First-principles data

gaseous TaClBr2, name: dibromochlorotantalum / binary-encounter-Bethe (BEB) theory on Hartree-Fock orbitals with an ωB97M-V threshold (remark: not checked against measurements; Hartree-Fock's electronic state may differ from DFT's; a ground state's spin is unsure) / total cross section for ionization by electron impact at 8 eV: 0.0362 Å² / total cross section for ionization by electron impact at 10 eV: 0.272 Å² / total cross section for ionization by electron impact at 12 eV: 0.660 Å² / total cross section for ionization by electron impact at 15 eV: 2.78 Å² / total cross section for ionization by electron impact at 20 eV: 6.79 Å² / total cross section for ionization by electron impact at 30 eV: 11.4 Å²
bare, unpassivated amorphous Al<sub>2</sub>O<sub>3</sub>, S atom (bonded to 2 H, and to Al of the surface; donating an H bond to O) of intact adsorbed H2S, adsorbate coverage of 0.90 per nm² / PBEsol ΔSCF on r2SCAN+rVV10 geometries (remark: not checked against measurements; one small patch, and a learned potential made the glass; at best metastable, as a reacted form is lower) / sulfur 2p3/2 core-electron binding energy shift (ΔCEBE) from S bonded to 2 H in gaseous H<sub>2</sub>S: 0.25 eV
an O vacancy with added Cl near the interface of amorphous HfO2 on amorphous In3GaZn2O8, 0.1 Å into the amorphous HfO2 from interface 1 / HISS (remark: one site in one model; a lower structure may be missing; not checked against measurements) / E<sub>b</sub>(Cl) at E<sub>F</sub> = E<sub>V</sub> of a-In<sub>3</sub>GaZn<sub>2</sub>O<sub>8</sub> (vs. free Cl atom, E<sub>b</sub> > 0 means bound): -0.83 eV / binding energy of Cl relative to a free Cl atom (positive if bound), Fermi level at midgap of amorphous In<sub>3</sub>GaZn<sub>2</sub>O<sub>8</sub>: 0.77 eV / energy released on binding a free Cl atom, with the Fermi level at the conduction-band minimum of amorphous In<sub>3</sub>GaZn<sub>2</sub>O<sub>8</sub>: 2.36 eV
beta-gallium oxide, P<sub>Ga</sub> center, q = +2 defects at 1x10^20 cm^-3 on fourfold (tetrahedral) Ga sites, ignoring scattering from mobile carriers / PBEsol (partly with r2SCAN force constants) + T-matrix and Boltzmann transport (remark: the same calculation in r2SCAN missed its lab check on dopants that give free carriers; the defect's scattering is probably a little low; the longest shear waves are probably too slow) / mean phonon-defect scattering rate τ⁻¹ at a frequency of 1 THz: 0.52 ns⁻¹
the reaction N2* → 2 N* on Mo(110) precovered with 7.1 NH per nm², 1.12 nm² cell / rev-vdW-DF2 (remark: this method missed its lab check on clean surfaces' barriers; the layer has a lower arrangement that the search missed; the layer rearranges into a higher form than its reference, and a lower one may exist; the search may have missed a lower arrangement of the layer) / forward activation barrier from the adsorbed reactant: 0.66 eV / reverse activation barrier from the separately adsorbed products: 2.85 eV / transition-state destabilization relative to the clean surface, both energies referenced to the gas (positive = less stable): 0.54 eV
clean (100) surface of silicon with p(2×2) ordering of buckled dimers, F atom (bonded to Ta; F-Ta 1.88 Å; one of 3 alike) of intact adsorbed TaF5, adsorbate coverage of 0.85 per nm² / r2SCAN on r2SCAN+rVV10 geometries (remark: partly dissociated, with a bond stretched by over 18%) / initial-state Bader charge of F (no core hole): -0.66 e
dissociative electron attachment to gas-phase GeCl(NH<sub>2</sub>)<sub>2</sub> forming NH<sub>2</sub>⁻ and GeCl(NH<sub>2</sub>) / PBE0-D3(BJ)//ωB97X-D3(BJ) (remark: not checked against measurements) / thermochemical threshold at 0 K: 0.93 eV
uncovered TiN(100) compared with amorphous SiO<sub>2</sub> having an OH density of 4.1 nm⁻², initial uptake of MoCl5 after the inhibitor pyridine (100 Pa; a layer with a one-molecule gap in each cell wherever it stays), precursor partial pressure 10 Pa / transition-state theory on optB88-vdW//r2SCAN+rVV10 (no better than guessing on published processes) (remark: r2SCAN+rVV10 missed its lab check on sticking probabilities; first steps on ideal surfaces, not a film's selectivity; one patch of a glass that a learned potential made; the limits are for a further step that takes 1 s or no time; the slab has a lower form; this approach missed its lab check on selectivity; uptake on SiO2 may be too low; uptake on TiN(100) may be too high) / lower limit of lg(r_TiN(100)/r_SiO<sub>2</sub>) at 550 °C: -8.0 / upper limit of the base-10 logarithm of the uptake rate on TiN(100) relative to SiO<sub>2</sub> at 550 °C: 1.0
non-crystalline InGaZnO<sub>4</sub> formed by cooling at 270 kelvin per picosecond, Zn atom (bonded to 4 O; 2.63 Å from the defect) at an O vacancy holding one H (charge -1; as H on metal; the missing O was bonded to 2 In and 1 Ga; nearest metals Zn at 1.5 Å, In at 1.9 Å, Zn at 2.1 Å, Zn at 2.6 Å and Ga at 3.0 Å) / LAK on r2SCAN geometries (remark: such values missed their lab check; a learned potential made the glass; metals trap two of the electrons, and in HSE06 such forms are almost never as stable as charge +1; includes a lasting rearrangement of the glass) / ⁶⁷Zn NQCC (C_Q): 36.2 MHz
gas-phase reaction TiEt4 + H2S → TiEt3(SH) + C2H6 / PBE0-D3(BJ) / modulus of the imaginary harmonic frequency of the transition structure: 635 cm⁻¹ / interatomic distance between sulfur and hydrogen in the transition state, for the bond that breaks: 1.529 Å / interatomic distance between titanium and carbon in the transition state, for the bond that breaks: 2.216 Å / d<sub>TS</sub>(C-H), forming bond: 1.563 Å / d<sub>TS</sub>(Ti-S), forming bond: 2.795 Å
gas-phase dissociative electron attachment e⁻ + InMe2(dmp) → InMe(dmp)⁻ + CH3, dmp: 3-dimethylaminopropyl / ωB97M-V//ωB97X-D3(BJ) (remark: not checked against measurements) / thermochemical threshold at 0 K: 2.00 eV
niobium carbide (NbC) in Fm-3m, V<sub>C</sub><sup>0</sup> center, C chemical potential set to that of the pure element / RPBE on rescaled r2SCAN geometries (remark: not checked against measurements; the defect's cell may have distorted, which slightly raises its energy) / E<sub>f</sub>: 0.03 eV
isolated neutral Ar–Pd diatomic system, energetically most favorable electronic state identified / scalar-relativistic r2SCAN / energy of the highest occupied orbital at an internuclear distance of 2 Å: -4.67 eV / energy of the highest occupied orbital at an internuclear distance of 2.2 Å: -4.36 eV / energy of the highest occupied orbital at an internuclear distance of 2.4 Å: -4.16 eV
HfO<sub>2</sub> on InGaZnO<sub>4</sub> (both amorphous), Zn atom (bonded to 5 O at 2.00 to 2.28 Å; 3.8 Å into the amorphous InGaZnO4 from the interface) in a stack / HSE (remark: one small model of the interface) / IAO partial charge on Zn in the ground state: 1.51 e
homogeneous gas-phase protolytic reaction between ZrCl<sub>4</sub> and HI producing ZrCl<sub>3</sub>I and HCl / r2SCAN-D4//ωB97X-D3(BJ) (remark: the same calculation in ωB97M-V missed its lab check on transition metals' reaction enthalpies) / molar reaction enthalpy Δ<sub>r</sub>H at T = 298 K: 14.9 kJ mol⁻¹
isolated neutral B–Kr diatomic system, lowest state found, referenced to the free atoms / scalar-relativistic MP2 (remark: not checked against measurements) / two-body interaction energy at 0.125 Å separation: 8572.9 eV / two-body interaction energy at 0.15 Å separation: 6185.7 eV / two-body interaction energy at 0.2 Å separation: 3551.6 eV / two-body interaction energy at 0.25 Å separation: 2268.0 eV / two-body interaction energy at 0.3 Å separation: 1562.6 eV / two-body interaction energy at 0.35 Å separation: 1106.1 eV